r2SCAN+rVV10 predicts that P4/nmm SrTiN2(001) on Pnma SrSnO3(010) has an ideal work of separation (W$_{sep}$) of 3.36 J m-2, a closest atomic contact across the interface of 2.13 angstrom and an interface dipole potential of -1.72 eV.
r2SCAN+rVV10 predicts that an Ag(111)/Se(10-10) junction (remark: this method failed a lab check: work of separation) has an ideal work of separation (W$_{sep}$) of 0.75 J m-2.